DFT results

* scandium iridium silicide (ScIrSi₃) (#107): PET-MAD-S 1.6 (machine-learned potential) incompressibility 134 GPa
* wurtzite LiI: GGA-PBEsol incompressibility 16 GPa; vs observed: LiI (Fm-3m): bulk modulus = 17.26 GPa (298 K, isothermal)
* Ge3Si (P-4m2), +1.5% biaxial strain in the (001) plane: GGA-PBEsol incompressibility 68 GPa